DFT results

Q: What does r²SCAN on r²SCAN+rVV10 geometries give for a surface Cu atom (bonded to 9 Cu, and to Cl and Ge of the adsorbate; 0.1 Å above the adsorbate-free surface's top heavy atom; one of 2 alike) beside intact adsorbed GeCl2 on bare Cu(111) (coverage 1.14 per nm²) (remark: at best metastable, as a reacted form is lower)?
A: The initial-state Bader charge of Cu (no core hole) is 0.11 e and the Bader atomic charge q(Cu) in the core-hole final state, hole charge counted is 0.62 e.